DFT results

crystal & symmetry & case & theory & remark & ¹⁷⁷Hf Fermi contact hyperfine interaction [MHz] & ¹⁷⁷Hf dipolar HFC A$_{dip}$ (A∥ = A$_{iso}$ + 2A_dip) [MHz] \\
\hline
monoclinic HfO2 & P21/c & S on O's site next to Y on Hf's site, charge 0, spin 1/2, on the O site with 3 Hf at a mean 2.08 Å, about C1 symmetry, nucleus: Hf with 7 O at 2.06 to 2.27 Å and 1 S at 2.76 Å, 2.76 Å from the atom with the most spin & HSE06 hybrid DFT & this charge is never the stable one; the isotropic part lacks core polarization & -10.5 & 0.31 \\
ordered Hf$_{0.5}$Zr$_{0.5}$O$_{2}$ & Pc & defect pair of an aluminum substitutional on hafnium and a scandium substitutional on hafnium (Al$_{Hf}$–Sc$_{Hf}$), polar orthorhombic phase, Hf and Zr in alternate (001) planes, charge -1, spin 1/2, about C1 symmetry, nucleus: Hf with 7 O at 2.05 to 2.25 Å, 3.65 Å from the atom with the most spin & r²SCAN on HSE06 geometries & this charge is never the stable one; the isotropic part lacks core polarization & -8.04 & 0.24 \\